Calculated properties

A-type lanthanum sesquioxide, substitutional Bi on the La site (Bi(La)), charge +1, spin 1/2, about C3v symmetry, nucleus: La with 7 O at 2.37 to 2.77 Å, 4.67 Å from the atom with the most spin, mean of 3 alike by hybrid DFT (HSE06) (remark: this charge is never the stable one; the isotropic part lacks core polarization) → ¹³⁹La isotropic hyperfine coupling constant 11.0 MHz, anisotropic HF constant b of ¹³⁹La (defined by A∥ = a + 2b) 0.46 MHz